With r2SCAN meta-GGA, we obtain for Ba2Sn2Te [R-3m, #166] (element: Sn) a site-to-site spread in ¹¹⁹Sn isomer shift (δ_max − δ_min) of 0.00 mm/s and a quadrupolar splitting (QS) of tin-119 of 0.87 mm/s.